monoclinic intermetallic Fe4RuCo4Ni (space group Pm, #6); PBEsol+SOC; density of states within about 0.4 eV of the Fermi level: 0.998 states/eV per atom; largest spin moment on one atom: 2.711 μB; largest orbital moment on one atom, in size: 0.066 μB
ZrGeSSe3 (space group Cmc21), Ta substituting for Zr, 1 in 6; rVV10 (remark: doubtful); net spin moment of the cell: 0.222 μB; largest spin moment on one atom: 0.089 μB